SnTe(111)/NaHoS<sub>2</sub>(0001) interface; r²SCAN+rVV10 with HSE06 band edges (remark: 4f levels left out); E<sub>v</sub>(SnTe) - E<sub>v</sub>(NaHoS<sub>2</sub>): 2.29 eV; E<sub>c</sub>(SnTe) - E<sub>c</sub>(NaHoS<sub>2</sub>): -0.564 eV
Fd-3m Ge(111) on C2/c SrAl4O7(110); r²SCAN+rVV10 with HSE06 band edges; E<sub>v</sub>(Ge) - E<sub>v</sub>(SrAl<sub>4</sub>O<sub>7</sub>): 3.93 eV; E<sub>c</sub>(Ge) - E<sub>c</sub>(SrAl<sub>4</sub>O<sub>7</sub>): -0.990 eV